Simulation summary

Task: estimate the r2SCAN+rVV10//rev-vdW-DF2 result for scission of chemisorbed Ir(CH2CHCH2) into adsorbed Ir and adsorbed CH2CHCH2 on Al/Ir-terminated IrAl(110) (remark: the same calculation in rev-vdW-DF2 missed its lab check; DFT didn't follow the whole path).
Answer: E_a from the adsorbed reactant 1.58 eV

Q: What does HSE06 hybrid DFT give for isolated hafnium adatom on an unsupported 2H-MoSe2 monolayer (remark: the same atoms are lower as another defect; not checked against measurements)?
A: The binding energy of the free neutral atom to the sheet (positive if bound) is 1.74 eV.